First-principles data

With ωB97M-V//r²SCAN+rVV10, we obtain for the reaction Ga* + F* + H(Me2amd)(g) → Ga(Me2amd)* + HF(g) (Me2amd = N,N'-dimethylacetamidinate) at a top Ga atom (originally bonded to 5 F) on non-crystalline GaF₃ (surface unit cell of 1.39 nm²) (remark: not checked against measurements; one site of one small amorphous model) a reaction energy of the ligand's uptake of -0.79 eV.
With RPBE//r²SCAN+rVV10, we obtain for the reaction Hf(hfac)2* + F* + Hhfac(g) → Hf(hfac)3* + HF(g) at a top Hf atom (originally bonded to 6 F; already out on the surface, 6.3 Å from its lattice site) on HfO₂(1̄11) (monoclinic, fluorinated surface, 18.3 F/nm²) (reconstructed surface, 1.31 nm² cell) (remark: not checked against measurements; crowded by its periodic images; the surface has many rebuilt forms, and lower ones may exist; the surface is metastable, as it has a lower form) a reaction energy of the ligand's uptake of 1.98 eV.
With r²SCAN+rVV10, we obtain for the reaction Hf(OiPr)3* + F* + iPrOH(g) → Hf(OiPr)4* + HF(g) at a top Hf atom (originally bonded to 6 F) on HfF4(100) (1.52 nm² cell) (remark: not checked against measurements; a state may be metastable) a reaction energy of the ligand's uptake of 0.42 eV.
With ωB97M-V//r²SCAN+rVV10, we obtain for the reaction GaCl3(NMe3)* + NMe3(g) → GaCl3(NMe3)2* at a top Ga atom (originally bonded to 3 O) on clean (010)-oriented β-Ga₂O₃ slab (surface unit cell of 1.37 nm²) (remark: not checked against measurements; a state may be metastable; the surface is metastable, as it has a lower form) a reaction energy of the ligand's uptake of -0.29 eV.
Calculations on the reaction YCl3* + pyridine(g) → YCl3(py)* (py = pyridine) at a top Y atom (originally bonded to 5 O) on bare bixbyite Y2O3(111) (1.94 nm² cell) with HSE06-D3(BJ)//r²SCAN+rVV10 (remark: not checked against measurements; a state may be metastable) yield a reaction energy of the ligand's uptake of -0.42 eV.
With RPBE//r²SCAN+rVV10, we obtain for the reaction Al(NMe2)2* + F* + Ga(NMe2)3(g) → Al(NMe2)3* + GaF(NMe2)2(g) at a top Al atom (originally bonded to 5 F) on (112̄0) facet of α-AlF₃ (surface unit cell of 1.39 nm²) (remark: not checked against measurements; a state may be metastable) a reaction energy of the ligand's uptake of 1.50 eV.
With RPBE//r²SCAN+rVV10, we obtain for the reaction AlI* + F* + SiI4(g) → AlI2* + SiFI3(g) at a top Al atom (originally bonded to 3 F and 3 O) on fluorinated α-Al₂O₃(0001) with 10.2 F/nm² (reconstructed surface, 1.37 nm² cell) (remark: not checked against measurements; a state may be metastable; the surface has many rebuilt forms, and lower ones may exist) a reaction energy of the ligand's uptake of 0.26 eV.